Task: estimate the HSE result for a neutral Sb interstitial in InGaAl3Sb5 in Imm2 (50-atom cell).
Answer: computed widest gap near the Fermi level 0.381 eV and computed gap between filled and empty levels 0.000 eV

Task: estimate the PBEsol+DMFT result for a lithium atom occupying a cobalt lattice site in CoPdO₂ delafossite (1 out of 7).
Answer: largest lasting moment of a d shell in the paramagnet 0.428 μB and largest instantaneous moment of a d shell 1.279 μB

Task: estimate the MACE-MPA-0 (machine-learned potential) result for Co₄CaAs₂ in No. 136.
Answer: lowest optical phonon at the zone centre (negative if imaginary) 111.5 cm⁻¹

Q: What does r²SCAN give for Zn₂Hg₂MgTe₅(100) in No. 119 (4.5 Å slab)?
A: The ionization energy is 5.29 eV.

Task: estimate the HSE result for UCaBa₂O₆(010) in No. 14 (12.2 Å slab).
Answer: surface energy 1.04 J/m2

Q: What does HSE06+D3(BJ) give for Ta2Nb2SeS11 in Pm (remark: doubtful)?
A: The computed band gap is 0.36 eV.

Task: estimate the optB88-vdW result for a neutral hafnium-on-iridium antisite in PdIrHfSc in No. 216 (32-atom cell, μi = μi(pure element)) (remark: doubtful: it includes the strain energy of another functional's geometry).
Answer: defect formation energy 3.43 eV

Q: What does Stillinger-Weber (force field) give for ZnCd₄STe₄ in No. 44?
A: The volume is 30.9 Å³/atom.